Computed values

Crystal & Symmetry & Case & Method & Remark & Result \\
\hline
cubic SrTiO3 & Pm-3m & P on Sr's site, with the pure elements as reservoirs & HSE06 hybrid DFT & not checked against measurements & formation energy with the Fermi level at midgap 1.73 eV; favored charge state for the Fermi level at the gap center 3 e; formation energy at the VBM for charge state +3 -3.26 eV; formation energy at the VBM for charge state +1 1.99 eV \\
2H-tungsten(IV) selenide & - & zirconium dopant on a tungsten site, each chemical potential set to the energy per atom of the pure element & HSE06 hybrid DFT & a hybrid suits this metal reservoir poorly; not checked against measurements & formation energy with the Fermi level at midgap -1.67 eV; favored charge state for the Fermi level at the gap center -2 e; formation energy at the VBM for charge state -1 -0.90 eV; formation energy at the VBM for charge state -2 -0.15 eV \\
2H-molybdenum(IV) selenide & - & interstitial oxygen, each chemical potential set to the energy per atom of the pure element & r²SCAN+rVV10 with HSE06 band edges & a lower state may be missing; not checked against measurements & formation energy with the Fermi level at midgap 0.06 eV; favored charge state for the Fermi level at the gap center 0.00 e \\
ferroelectric lithium metaniobate & - & aluminum dopant on a niobium site, each chemical potential set to the energy per atom of the pure element & rev-vdW-DF2 with HSE06 band edges & not checked against measurements & formation energy with the Fermi level at midgap 2.39 eV; favored charge state for the Fermi level at the gap center -2 e \\
diamond cubic Si & Fd-3m & interstitial Ta, with the pure elements as reservoirs & rev-vdW-DF2 with HSE06 band edges & a lower state may be missing; not checked against measurements & formation energy with the Fermi level at midgap 2.94 eV; favored charge state for the Fermi level at the gap center 0.00 e \\
Al$_{7}$BN$_{8}$ & No. 8 & interstitial arsenic, atomically ordered alloy, each species in equilibrium with its pure elemental phase & HSE06 hybrid DFT & a lower state may be missing; not checked against measurements & formation energy with the Fermi level at midgap 5.60 eV; favored charge state for the Fermi level at the gap center 1 e; formation energy at the VBM for charge state +3 -1.50 eV; formation energy at the VBM for charge state +2 0.65 eV; formation energy at the VBM for charge state +1 3.07 eV; formation energy at the VBM for charge state 0 6.02 eV \\
ZnInGaO$_{4}$ (IGZO) & No. 160 & antimony dopant on a gallium site, each chemical potential set to the energy per atom of the pure element & HSE06 hybrid DFT & not checked against measurements & formation energy with the Fermi level at midgap 1.52 eV; favored charge state for the Fermi level at the gap center 2 e; formation energy at the VBM for charge state +2 -1.51 eV; formation energy at the VBM for charge state 0 3.92 eV \\
AlSb (aluminium antimonide) & - & interstitial boron, each chemical potential set to the energy per atom of the pure element & r²SCAN+rVV10 with HSE06 band edges & a lower state may be missing; not checked against measurements & formation energy with the Fermi level at midgap 4.22 eV; favored charge state for the Fermi level at the gap center 0.00 e \\
2H-moly disulfide & - & gold dopant on a molybdenum site, each chemical potential set to the energy per atom of the pure element & r²SCAN+rVV10 with HSE06 band edges & not checked against measurements & formation energy with the Fermi level at midgap 7.04 eV; favored charge state for the Fermi level at the gap center 0.00 e \\
As$_{2}$Se$_{3}$ (diarsenic triselenide) & No. 12 & zirconium dopant on an arsenic site, 4i Wyckoff site, 6 Se neighbours, mean distance 2.68 Å, chemical potentials set to the elemental phases & r²SCAN+rVV10 with HSE06 band edges & not checked against measurements & formation energy with the Fermi level at midgap -3.94 eV; favored charge state for the Fermi level at the gap center 1 e \\
normal spinel magnesium aluminium oxide & - & iron dopant on a magnesium site, each chemical potential set to the energy per atom of the pure element & r²SCAN with HSE06 band edges & not checked against measurements & formation energy with the Fermi level at midgap 3.43 eV; favored charge state for the Fermi level at the gap center 1 e \\
YAl$_{3}$N$_{4}$ & No. 8 & fluorine dopant on a nitrogen site, ordered-alloy cell, site 2a, Al coordination number 4, mean distance to these Al atoms 2.02 Å, with elemental reference states as the atomic chemical potentials & HSE06 hybrid DFT & not checked against measurements & formation energy with the Fermi level at midgap -2.99 eV; favored charge state for the Fermi level at the gap center 2 e; formation energy at the VBM for charge state +2 -6.73 eV \\
wurtzite GaN & P63mc & Li on Ga's site, with the pure elements as reservoirs & r²SCAN with HSE06 band edges & not checked against measurements & formation energy with the Fermi level at midgap 2.90 eV; favored charge state for the Fermi level at the gap center -2 e \\
ZnO (zinc monoxide) & - & gallium dopant on a zinc site, each chemical potential set to the energy per atom of the pure element & HSE06 hybrid DFT & not checked against measurements & formation energy with the Fermi level at midgap -1.84 eV; favored charge state for the Fermi level at the gap center 1 e; formation energy at the VBM for charge state +1 -3.11 eV \\
4H-carborundum & No. 186 & cadmium dopant on a silicon site, Wyckoff site 2b, CN = 4 (C), d$_{avg}$ = 1.89 Å, elemental reservoirs & HSE06 hybrid DFT & not checked against measurements & formation energy with the Fermi level at midgap 5.85 eV; favored charge state for the Fermi level at the gap center -2 e; formation energy at the VBM for charge state +1 6.15 eV; formation energy at the VBM for charge state 0 6.65 eV; formation energy at the VBM for charge state -1 7.58 eV; formation energy at the VBM for charge state -2 8.98 eV \\
o-hafnium(IV) oxide & No. 29 & phosphorus dopant on an oxygen site, at the 4a Wyckoff position, nearest neighbours 3 Hf + 1 O, d$_{avg}$ = 2.21 Å, Δμ$_{i}$ = 0 for all exchanged species, referenced to the pure elements & rev-vdW-DF2 with HSE06 band edges & not checked against measurements & formation energy with the Fermi level at midgap 8.26 eV; favored charge state for the Fermi level at the gap center 1 e \\